DFT results

bare Mo(110), reaction Cl* + SiMe3* → SiMe3Cl (ligand's removal by a reducing agent's fragment; following SiMe3Cl → SiMe3* + Cl*; the grafted Si is bonded to three Mo of the surface), 1.12 nm² cell | rev-vdW-DF2//r²SCAN+rVV10 (remark: not checked against measurements) | energy barrier 2.13 eV | Ea,rev (from adsorbed products) 0.44 eV | overall kinetic barrier for reaction and desorption (largest cumulative climb between any state and a later one) 2.35 eV
isolated system of one neutral tin atom and one neutral thallium atom, pair energy minus the sum of the isolated-atom energies, lowest state found | scalar-relativistic r²SCAN (remark: not checked against measurements) | interaction potential at an internuclear distance of 0.9 Å 543.8 eV | interaction potential at an internuclear distance of 1 Å 347.3 eV | interaction potential at an internuclear distance of 1.1 Å 224.0 eV
amorphous InGaZnO₄, In atom (with a share of the trapped electrons; neighbours O at 2.11, 2.27, 2.32, 2.40 and 2.44 Å; nearest metal Ga at 2.65 Å; 2.29 Å from the defect) at an O vacancy holding one H (charge -1; as H on metal; the missing O was bonded to 3 In and 1 Ga; nearest metals Ga at 2.0 Å, Ga at 2.2 Å, In at 2.3 Å, In at 2.3 Å and In at 2.9 Å) | LAK ΔSCF on r²SCAN geometries (remark: not checked against measurements; a learned potential made the glass; metals trap two of the electrons, and in HSE06 such forms are almost never as stable as charge +1; includes a lasting rearrangement of the glass; without the cell's charged background, about 0.2 eV higher per unit of positive charge) | ΔBE(In 3d) relative to the In mean in the defect-free film -0.18 eV
a free-standing (011) film of 12 cation layers cut from polar orthorhombic (Pca21) Hf0.5Zr0.5O2, polar axis c, Hf and Zr in alternate planes, with 1 × (OH⁻ added on the positive face and H⁺ added on the negative face) per 37 Å² cell | LDA on r²SCAN+rVV10 geometries (remark: not checked against measurements) | surface formation energy (mean of both faces, relative to the crystal and free H2O at 0 K) 1.25 J/m2 | E_form from bulk monoclinic P21/c and free molecular H₂O at 0 K 287.1 meV per cation | E(parent bulk) − E(monoclinic P21/c bulk) 43.3 meV per cation
gaseous Si(iBu)F3⁺, doublet, cation of: trifluoro(isobutyl)silane | ωB97X-D3(BJ) | distance from the silicon centre to a ligand carbon atom 1.958 Å | distance from the silicon centre to a ligand fluorine atom 1.556 Å | smallest angle between Si–C and Si–F bonds at the same Si atom 104 deg | θ_max(C–Si–F) 107 deg | smallest F–Si–F bond angle 112 deg | widest F–Si–F angle 113 deg
gaseous MoCp(CO)2⁺, triplet, cation of: dicarbonyl(cyclopentadienyl)molybdenum | r²SCAN-D4//ωB97X-D3(BJ) (remark: a ground state's spin is unsure) | ΔE_elec (quintet − triplet) 0.58 eV
bond scission step Si(CH₃)₃(OC(CH₃)(CHC(CH₃)(O)))(ad) → Si(CH₃)₂(OC(CH₃)(CHC(CH₃)(O)))(ad) + CH₃(ad) at the (0001) face of Ru | RPBE//rev-vdW-DF2 | energy of the activated complex relative to the reactant in the gas phase 1.40 eV
AlH(CH₃)F(ads) on Al₃Ta(110) with Al termination | RPBE//rev-vdW-DF2 (remark: the same calculation in rev-vdW-DF2 missed its lab check on binding energies) | Gibbs free energy change on adsorption (harmonic) at 200 °C and 10 Pa -0.07 eV | Gibbs free energy change on adsorption (harmonic) at 300 °C and 10 Pa 0.21 eV | Gibbs free energy change on adsorption (harmonic) at 400 °C and 10 Pa 0.48 eV
4H-SiC [P6₃mc], vacancy–As defect pair (v_Si–As_Si), 4H polytype, charge -1, spin 1, on the quasi-cubic site of Si and the quasi-cubic site of Si, about C1 symmetry, nucleus: C with 3 Si at 1.80 to 1.81 Å, 3.34 Å from the atom with the most spin | r²SCAN on HSE06 geometries | Voronoi spin population of the atom 0.222 electrons
the reaction SiH2F* → SiHF* + H* on Si-terminated TaSi2(10-12) | rev-vdW-DF2 (remark: this method missed its lab check; the surface itself rearranges) | activation energy from the adsorbed reactant 0.19 eV
paired Y_Hf and V_O at the 180° DW on (100) in o-HfO₂ (Pca2_1), with tetragonal displacements continuing across the wall and no slip of the polar layers, defect associate of charge +1 occupying (0.5, 0, 0.5) and (0.25, -0.25, 0.75) in reduced coordinates of the nonpolar parent, 3-fold coordinated oxygen site, 51 Å² of wall per associate | PBEsol on r²SCAN+rVV10 geometries (remark: not checked against measurements; uncorrected for its images' field, which can attract the wall) | abs(E_domain 1 − E_domain 2) of the defect 0.137 eV
quartz (SiO₂) [P3₂21], F incorporated on the O sublattice, charge +1, atom: Si with 3 O at 1.57 to 1.58 Å and 1 F at 1.77 Å, 1.8 Å from the defect | PBEsol ΔSCF on r²SCAN geometries (remark: such values missed their lab check; the frozen core may make Si's shifts 10 to 20% too large) | Si 2p core-level shift relative to the perfect crystal 2.12 eV
the gas-phase dissociative electron attachment e⁻ + SiFBr2I → SiBr2I + F⁻ | PBE0-D3(BJ)//ωB97X-D3(BJ) (remark: not checked against measurements) | Eth (thermochemical, 0 K) 2.81 eV
a free-standing (100) film of 6 cation layers cut from polar orthorhombic (Pca21) ZrO2, polar axis c, with 3 H2O taken up on each face per 26 Å² cell | r²SCAN+rVV10 (remark: not checked against measurements) | film-center polar displacement along the bulk polar direction divided by the bulk polar displacement 101 % | magnitude of the lateral cation–anion polar displacement at the film's mid-thickness 0.292 Å | absolute value of the out-of-plane polar displacement u_OOP (cations relative to anions, slab centre) 0.000 Å
TiN(111), with a full layer of O in the places of the next N, and H on one O in three, carrying the product of O-H* + RuO4 → O* and (RuO4·H)*, reaction RuO3(OH)* + H2 → RuHO2(OH)2*, cell footprint 0.93 nm² | r²SCAN+rVV10 (remark: not checked against measurements; a structure isn't fully relaxed; includes a rearrangement of the surface; the adsorbed molecule has a nearly broken bond; the reference surface relaxed to a lower form) | ETS − EIS, with the adsorbed state as initial state (IS) 1.09 eV
RhO(CH2CHCH2) adsorbed on Rh(211) | rev-vdW-DF2 (remark: this method missed its lab check) | formation energy taking Rh(s), CH₄(g), H₂O(g) and H₂(g) as the reference states 1.99 eV
Si(111):H with one H per top Si, etch step (*Si)2SiF2 + HF(g) + HF(g) → (*Si)SiF3 + *SiH + HF(g) (HF breaking the Si-Si back bond, with a second HF as the proton's relay; once the site has reacted with 1 HF), simulation cell with a 1.15 nm² cross-section parallel to the surface | ωB97M-V//r²SCAN+rVV10 with a CCSD(T) cluster correction (remark: r2SCAN+rVV10 missed its lab check on barriers) | forward activation barrier starting from the adsorbed reactant 1.79 eV | ΔETS (relative to the separated reactants) 1.17 eV | reverse activation barrier relative to the adsorbed products 2.65 eV
amorphous In-Ga-Zn oxide (In:Ga:Zn = 1:1:2), O atom (bonded to 1 In and 2 Ga at 1.83 to 2.26 Å), defect-free, quenched sample 2 | r²SCAN with semicore states (remark: such values missed their lab check; a learned potential made the glass) | oxygen-17 quadrupolar coupling C_Q 5.57 MHz
F⁻ production by DEA to gas-phase C₂F₃Cl with CFClCF as the neutral fragment, parent molecule: chlorotrifluoroethylene | ωB97M-V//ωB97X-D3(BJ) (remark: not checked against measurements) | Eth (thermochemical, 0 K) 2.16 eV
RuAl [Pm3̄m], Co_Al at the (112) APB, R = 1/2[111̄], after in-plane sliding away from the ideal structure | r2SCAN (remark: not checked against measurements; this method probably overstates the magnetism) | ΔE_seg (site adjacent to the fault plane, nearest position, negative = segregation favored) -0.515 eV
gas-phase dissociation Hhfac⁻ → hfac + H⁻, parent molecule: hexafluoroacetylacetone (enol), hfac: the neutral radical of the hexafluoroacetylacetonato ligand | ωB97M-V//ωB97X-D3(BJ) (remark: not checked against measurements) | dissociation energy at 0 K 5.08 eV
gas-phase reaction SeBr → Se + Br | r²SCAN-D4//PBE0-D3(BJ) | bond-breaking enthalpy at 298 K 239.5 kJ/mol
the aqueous oxidation of the Ge-Si bond of Ge(SiH3)(OH)2-SiH3 (a cluster model of SiGe) by HO2⁻, 3 further explicit waters, etchant at 1 mol/L, multistep oxidation | ωB97M-V/C-PCM//B3LYP-D4 (remark: this method missed its lab check) | Gibbs energy of the fourth transition state relative to the separated reactants (Ge-O forms and O-O breaks, 25 °C) 7.8 kJ/mol | product-complex free energy at 25 °C, referenced to the free reactants -471.3 kJ/mol
isolated system of one neutral silver atom and one neutral iodine atom, collision treated classically, repulsive wall only, lowest state found, as a function of relative translational energy | scalar-relativistic r²SCAN (remark: not checked against measurements) | transport cross-section σtr at E = 100 eV 5.38 Å² | transport cross-section σtr at E = 300 eV 3.57 Å² | transport cross-section σtr at E = 1000 eV 2.03 Å² | transport cross-section σtr at E = 3000 eV 1.10 Å²
gaseous TaPhF4, name: tetrafluoro(phenyl)tantalum | PBE0-D3(BJ)//ωB97X-D3(BJ) (remark: not checked against measurements) | VIE 9.67 eV | adiabatic ionisation potential (AIP) 9.24 eV | EA (vertical) 0.86 eV | AEA 1.26 eV | E(neutral) − E(anion) at the anion's equilibrium geometry 1.69 eV
surface reaction RuCl₂(CO)₃(ads) + SiH₃(ads) → RuCl(CO)₃(ads) + SiH₃Cl(ads) on the Ru/Si-terminated (110) surface of CsCl-type RuSi | rev-vdW-DF2 (remark: a lower path, on which other bonds change too, may exist; a much lower path may exist) | TS Ru···Cl distance (bond cleavage) 2.58 Å | Cl-Si bond length in the transition state (forming bond) 3.11 Å | magnitude of the TS imaginary frequency with the slab atoms held fixed 127 cm-1 | net Bader charge of the adsorbate at the transition state -0.61 e | ZPE(TS) − ZPE(reactant state) -0.02 eV
Co [Fm3̄m], free-standing (100) nanofilm (thickness 0.69 nm), 4-atomic-layer-thick film | PBEsol (remark: not checked against measurements) | energy ΔE above the bulk crystalline phase (T = 0 K) 0.550 eV/atom | (E − E_bulk)/A at 0 K (A the nominal surface area) 2.94 J/m2
gaseous NbBr5, partial pressure 10 Pa in 100 Pa of N₂ | unimolecular rate theory on CCSD(T)//PBE0-D3(BJ) (remark: the same calculation in ωB97M-V missed its lab check on main-group rates) | log10 of the upper limit to the total single-step unimolecular decomposition rate in s⁻¹ at 100 °C -11.8 | log10 of the upper limit to the total single-step unimolecular decomposition rate in s⁻¹ at 200 °C -5.9 | log10 of the upper limit to the total single-step unimolecular decomposition rate in s⁻¹ at 300 °C -2.4 | log10 of the upper limit to the total single-step unimolecular decomposition rate in s⁻¹ at 400 °C -0.1 | temperature giving an upper bound of 0.01 s⁻¹ on the total first-order rate constant for one-step unimolecular decomposition 315 °C
reactant complex of the gas-phase reaction HfCpCl3 + SiF(OSiH3)3 → HfCpCl2F + SiCl(OSiH3)3, singlet; second reactant: a molecular model of a fluoride; surface modeled: silica | PW6B95-D3(BJ)//ωB97X-D3(BJ) (remark: not checked against measurements) | 298 K enthalpy referenced to the isolated reactants -38.6 kJ/mol
In-Zn-O in the amorphous phase (In:Zn at. ratio 1:1), In atom (neighbours O at 2.00, 2.11, 2.20 and 2.23 Å; H at 1.84 Å; nearest metal Zn at 3.17 Å; 1.84 Å from the defect) at an O vacancy holding two H (charge +2; as one H on metal and a hydroxyl; the missing O was bonded to 4 In; nearest metals In at 1.9 Å, In at 2.2 Å, In at 2.3 Å, In at 2.3 Å and Zn at 3.5 Å) | HSE06 ΔSCF on r²SCAN geometries (remark: not checked against measurements; a learned potential made the glass; without the cell's charged background, about 0.2 eV higher per unit of positive charge) | ΔBE(In 3d) relative to the In mean in the defect-free film 0.34 eV
As dangling bond (backed by one As, one Ga and one In) with added H near the interface of Al2O3 on As-terminated In0.5Ga0.5As(001), 0.9 Å below the upper Al₂O₃/As-terminated In₀.₅Ga₀.₅As(001) interface (interface 1), in the In₀.₅Ga₀.₅As | r2SCAN (remark: one site in one model; a lower structure may be missing; the defect moves or rebonds away from this site; not checked against measurements) | binding energy Eb referenced to an isolated H atom, positive for a bound state, with the defect charge unchanged at -1 1.94 eV
Pt₂CuAl [P4/mmm] | PBEsol + Boltzmann transport with electron-phonon scattering (remark: the same calculation in r2SCAN missed its lab check on Hall coefficients for a constant mean free path) | low-field Hall coefficient R0 for H ∥ a at T = 295 K 3.77 ×10⁻¹⁰ m³/C | normal Hall coefficient at 295 K in a weak magnetic field parallel to c (negative for n-type conduction) 11.7 ×10⁻¹⁰ m³/C | orientationally averaged weak-field ordinary Hall coefficient at 295 K 6.42 ×10⁻¹⁰ m³/C | Hall mobility μH limited by electron-phonon scattering (T = 295 K, from orientationally averaged quantities) 57 cm² V⁻¹ s⁻¹